At the DFT (PBEsol) level, a (1 0 0)-oriented Rh2 Si1 Ti1 surface (space group I4/mmm) (5.9 Å thick film) shows a surface energy σ of 2.42 J m-2.
At the r2SCAN+SOC level, TiMo2W3PtAl (space group P1) shows a ΔH_f of -0.17 eV atom⁻¹.
At the DFT (PBEsol) level, RhAuSn2 (space group P-3m1) shows a ΔH_f of -0.37 eV atom⁻¹.
According to DFT (PBEsol), the (010) surface of AuSnInSe3 (space group Cmcm) (13.9 Å film) has a surface energy σ of 0.30 J m-2.
At the DD-r2SCANH level, a neutral oxygen vacancy defect (next to 4 Ca and 2 Sr) in Ca1 O2 Sr1 (space group P4/mmm) (32-atom host supercell) shows a calculated maximum gap around the Fermi energy of 3.439 eV and a calculated E_LUMO − E_HOMO of 2.458 eV.
At the r2SCAN meta-GGA level, germanium substituting for nitrogen (4-fold site) in hexagonal magnesium boron nitride (1/18 substitution) shows a total spin magnetic moment of the cell of 1.001 μ_B and a highest spin moment of any atom of 0.302 μ_B.
At the DFT (PBEsol) level, the (100) surface of SrMnGe (space group P4/nmm) (6.0 Å film) shows an average nearest-neighbor distance ⟨d_NN⟩ of 2.634 Å, an extent of the slab's atomic coordinates along the surface normal of 4.849 Å and a shortest interatomic distance of 2.370 Å.
At the r2SCAN meta-GGA level, gallium substituting for tin (site 3 of 3) in La2 Mg1 Pt3 Sn4 (space group C222) (1/12 substitution) shows a near-Fermi-level density of states (DOS, window half-width ≈ 0.4 eV) of 0.409 states/eV per atom.
At the r2SCAN meta-GGA level, neutral antisite copper on the gallium sublattice in Cu1 Ga1 Ta4 (space group P4/mcc) (24-atom cell, μ_i = μ_i(pure element)) shows a formation energy E_f of 0.93 eV.
According to HSE06 hybrid DFT, P substituting for S in V5S4 (space group I4/m) (1 in 12) (remark: doubtful: it includes the strain energy of another functional's geometry) has an energy of substitution of 0.25 eV.
At the r2SCAN+rVV10 level, the (10-10) surface of LaScNi2Ga2 (space group P-3m1) (7.4 Å film) (remark: doubtful: the cells may differ in a second way, such as a distortion that only some of them made, so their differences needn't come from the stated change) shows an E_vac − E_F of 3.17 eV.
According to PET-OMat-S (machine-learned potential), Mg2PdBi (space group P4/mmm) (remark: doubtful: it relaxed to a cell whose proportions differ from the given one's by over 8%) has a frequency of the lowest Γ-point optical mode (negative values denote imaginary frequencies) of 17.26 cm⁻¹.